Calculated properties

Calculations on the reaction Ge2H6(g) + Cl* → GeH3* + GeH3Cl(g) (exchange with a surface group; the two bonds swap partners) at a surface Ge atom on Cl-covered Ge(111) (lateral cell area of 1.25 nm²) with rev-vdW-DF2//r2SCAN+rVV10 (remark: not checked against measurements) yield a reaction energy (from the separated reactants to the separated products) of -0.38 eV.